First-principles data

- Ge4S7Se (R3m, No. 160): PET-OMAD-S (machine-learned potential) Voigt–Reuss–Hill shear modulus 36.53 GPa, Young's modulus (Voigt–Reuss–Hill average) 89.89 GPa, C11 110.0 GPa, C12 30.62 GPa, C13 24.31 GPa, C33 121.5 GPa